Computed values

Q: What does LDA give for the zirconium titanium platinum silicide ZrTiPt$_2$Si$_2$ (space group R3m, #160)?
A: The mean atomic volume is 17.3 Å3/atom.

Task: estimate the r²SCAN result for CdAlPTe (space group R3m, #160).
Answer: Debye temperature derived from elastic moduli 272.8 K

Task: estimate the r²SCAN result for calcium fluosilicate (space group R$\bar{3}$, #148) (+2% [0001] uniaxial strain, lateral dimensions fixed) (remark: doubtful: it relaxed to a cell whose proportions differ from the given one's by over 8%).
Answer: onset energy of strong light absorption (abs. coeff. 10/μm) 9.835 eV, power reflection coefficient at 589 nm 2.398 %, 589 nm refractive index 1.367, absorption index k at 589 nm 0.000, 193 nm refractive index 1.427 and absorption index k at 193 nm 0.000

Task: estimate the r²SCAN result for the Sc-Ru-Co compound Sc$_4$RuCo (space group P4/mmm, #123) (remark: doubtful: it includes the strain energy of another functional's geometry).
Answer: E$_f$ -0.38 eV atom⁻¹